{"formula": "ZrSi2", "sg": "Cmcm", "case": "vacancy-assisted cadmium migration, on Si's site, paired with a Si vacancy, axes c < a < b", "xc": "r2SCAN", "q_Bader(Cd) at the transition state [e]": -0.17, "Cd magnetic moment at the saddle point [μ_B]": 0, "defect relaxation volume in the saddle-point configuration [Å^3]": 5.3, "d_min(Cd-Si) at the TS [Å]": 2.66, "d_min(Cd-Zr) at the TS [Å]": 2.90}
{"formula": "decomposition of adsorbed Mo(NH)(CO)3 to adsorbed Mo(CO)3 and NH over the Mo/N-terminated (001) surface of β-Mo2N", "xc": "harmonic transition-state theory on RPBE//rev-vdW-DF2", "remark": "a ligand is bound by another atom than usual", "lg(k_rev/s⁻¹) at 300 °C, site-normalised, unit coverages": 12.0}
{"formula": "Al(N(CH3)2)2(dmap) adsorbed on Al-terminated Ni2Al3(10-11)", "case": "dmap: 1-dimethylamino-2-propoxide", "xc": "r2SCAN+rVV10//rev-vdW-DF2", "remark": "the same calculation in rev-vdW-DF2 missed its lab check", "adsorption energy E_ads (negative = bound) [eV]": -3.19, "formation energy referenced to solid Al and gas-phase CH4, H2O, NH3 and H2 [eV]": 4.09}
{"formula": "elementary step SiH2I2* → SiHI2* + H* on NbSi2(10-12) (Si termination) with N(CH3)2 pre-adsorbed at 3.9 per nm²", "case": "slab cell with a surface area of 1.53 nm²", "xc": "optB88-vdW//rev-vdW-DF2", "remark": "not checked against measurements; an adsorbed state may be short-lived; it may split as it lands; the surface itself rearranges; a bond is so stretched that an adsorbate may be little more than its pieces; the layer rearranges into a higher form than its reference, and a lower one may exist", "surface reaction energy ΔE, each adsorbate in its own cell [eV]": -0.48}